At the r2SCAN molecular dynamics level, a recoiling Ga atom in GaP [F-43m] (bonded to 4 P, 144-atom cell at 0 K, kicked along [0.27 -0.77 1], 48° from pointing at a bonded neighbour, on a line that passes 0.9 Å from the Ga atom 3.8 Å ahead, one trajectory after a recoil of 13.1 eV) shows a time of the highest potential energy of 148.0 fs, a distance of the struck atom from its site (at the highest potential energy) of 3.68 Å, a closest Ga-Ga approach in the cell of 2.13 Å, a closest Ga-P approach in the cell of 1.98 Å and a closest P-P approach in the cell of 3.04 Å.
According to r2SCAN molecular dynamics, a recoiling Te atom in Sb2Te3 (tetradymite structure, PKA bonded to 3 Sb, 140-atom supercell at 0 K, r2SCAN+rVV10 lattice constants, recoil direction [0.68 -1 0.32 0.05], 28° off the nearest bond direction, impact parameter 1.2 Å to the Te atom 4.1 Å ahead, single trajectory at a PKA energy of 18.8 eV) has a time of the highest potential energy of 225.0 fs, a distance of the struck atom from its site (at the highest potential energy) of 3.31 Å, a closest Sb-Sb approach in the cell of 2.92 Å, a closest Sb-Te approach in the cell of 2.08 Å and a closest Te-Te approach in the cell of 2.22 Å.
According to r2SCAN molecular dynamics, a recoiling F atom in AlF3 (α-AlF3, 2 Al neighbours, 176-atom supercell at 0 K, PKA direction ≈3° from [0001], 54° from the closest bond direction, impact parameter 0.8 Å with the F atom 4.1 Å ahead, single trajectory at E_PKA = 15.7 eV) has a time of the highest potential energy of 49.9 fs, a distance of the struck atom from its site (at the highest potential energy) of 2.91 Å, a closest Al-Al approach in the cell of 3.09 Å, a closest Al-F approach in the cell of 1.49 Å and a closest F-F approach in the cell of 1.75 Å.